We ran DFT-PBEsol on Sr3In2O5Se (P4/mmm) (remark: doubtful) and found that its mean electronic relative permittivity is 5.176 and its long-wavelength refractive index (mean over directions) is 2.275. When cubic perovskite barium zirconate (started as Pm-3m) is calculated with DFT-PBEsol, the mean electronic relative permittivity is 4.935, the long-wavelength refractive index (mean over directions) is 2.221 and the birefringence (extraordinary less ordinary index) is 0.000. Measurements on it find an electronic permittivity of 4. We ran DFT-PBEsol on Ga2CuAgO4 (P-6m2) (remark: doubtful) and found that its mean electronic relative permittivity is 6.128 and its long-wavelength refractive index (mean over directions) is 2.475. When Cs2GeClBr3 (Immm) is calculated with DFT-PBEsol (remark: doubtful), the mean electronic relative permittivity is 5.847 and the long-wavelength refractive index (mean over directions) is 2.418. When MgZn5Se6 (P3m1) (on the lattice of MgZn5S6) is calculated with DFT-PBEsol, the mean electronic relative permittivity is 6.749 and the long-wavelength refractive index (mean over directions) is 2.598. We ran DFT-PBEsol on tetragonal double perovskite Cs2AgAuCl6 (+1.6% uniaxial strain along [001]) (remark: doubtful) and found that its mean electronic relative permittivity is 9.514 and its long-wavelength refractive index (mean over directions) is 3.084. We ran DFT-PBEsol on MgZn2O3 (P3m1) (-1.2% uniaxial strain along [11-20]) (remark: doubtful) and found that its mean electronic relative permittivity is 4.254 and its long-wavelength refractive index (mean over directions) is 2.062. When CdSnO3 (cadmium metastannate) (R32) (on the lattice of ZnSnO3) is calculated with DFT-PBEsol (remark: doubtful), the mean electronic relative permittivity is 4.625 and the long-wavelength refractive index (mean over directions) is 2.151. We ran EV93 on OsN3O3Br (P6_3mc) (remark: doubtful) and found that its mean electronic relative permittivity is 3.066 and its long-wavelength refractive index (mean over directions) is 1.751. We ran EV93 on Cs2HfO3 (Cmce) and found that its mean electronic relative permittivity is 2.937 and its long-wavelength refractive index (mean over directions) is 1.714. When AgIn4I5 (R-3m) is calculated with DFT-PBEsol (remark: doubtful), the mean electronic relative permittivity is 9.220 and the long-wavelength refractive index (mean over directions) is 3.036. We ran DFT-PBEsol on In2Al4As5P (P3m1) (remark: doubtful) and found that its mean electronic relative permittivity is 10.53 and its long-wavelength refractive index (mean over directions) is 3.245. When Rb3K2LiP2 (R-3m) is calculated with DFT-PBEsol (remark: doubtful), the mean electronic relative permittivity is 6.265 and the long-wavelength refractive index (mean over directions) is 2.503. When CuAgAsO3 (Pc) is calculated with DFT (r2SCAN) (remark: doubtful), the mean electronic relative permittivity is 6.000 and the long-wavelength refractive index (mean over directions) is 2.450. We ran DFT-PBEsol on HgZn3S2Se2 (Pmm2) (remark: doubtful) and found that its mean electronic relative permittivity is 8.075 and its long-wavelength refractive index (mean over directions) is 2.842. We ran DFT-PBEsol on SrSbAsO6 (P-31m) and found that its mean electronic relative permittivity is 3.563, its onset of strong absorption (10 per μm) is 3.768 eV, its reflectance at 589 nm is 11.50 %, its refractive index at 589 nm is 2.026, its extinction coefficient at 589 nm is 0.000 and its refractive index at 193 nm is 2.060.